DFT results

Q: What does HSE06 + SOC give for electrons in LiSr2NH2 (Pnma)?
A: The Seebeck coefficient at 300 K (doping 1e+18 per cm³) is -636 μV/K, the Seebeck coefficient at 300 K (doping 1e+19 per cm³) is -438 μV/K, the Seebeck coefficient at 300 K (doping 1e+20 per cm³) is -243 μV/K and the Seebeck coefficient at 300 K (doping 1e+21 per cm³) is -83 μV/K.

Q: What does HSE06 + SOC give for positive charge carriers (holes) in Sc₃TaO₇ (C222₁, No. 20)?
A: The Seebeck coefficient at 300 K (doping 1e+18 per cm³) is 643 μV/K, the Seebeck coefficient at 300 K (doping 1e+19 per cm³) is 446 μV/K, the Seebeck coefficient at 300 K (doping 1e+20 per cm³) is 260 μV/K and the Seebeck coefficient at 300 K (doping 1e+21 per cm³) is 104 μV/K.

Task: estimate the HSE06 + SOC result for conduction electrons in HgSO₄ (Pmn2₁, No. 31).
Answer: Seebeck coefficient at 300 K (doping 1e+18 per cm³) -375 μV/K, Seebeck coefficient at 300 K (doping 1e+19 per cm³) -187 μV/K and Seebeck coefficient at 300 K (doping 1e+20 per cm³) -56 μV/K

Task: estimate the HSE06 + SOC result for electrons in La2GeWO8 (I-4).
Answer: Seebeck coefficient at 300 K (doping 1e+18 per cm³) -660 μV/K, Seebeck coefficient at 300 K (doping 1e+19 per cm³) -461 μV/K, Seebeck coefficient at 300 K (doping 1e+20 per cm³) -263 μV/K and Seebeck coefficient at 300 K (doping 1e+21 per cm³) -77 μV/K